When Ag1 Hf2 Mo1 [P4/mmm, No. 123] is calculated with DFT-r2SCAN, the density of states within about 0.2 eV of the Fermi level is 0.771 states/eV per atom and the mean Fermi velocity is 4.187 10⁵ m/s.
When Hf2 Rh1 [P-3m1, No. 164] is calculated with DFT (LDA), the density of states within about 0.2 eV of the Fermi level is 1.355 states/eV per atom.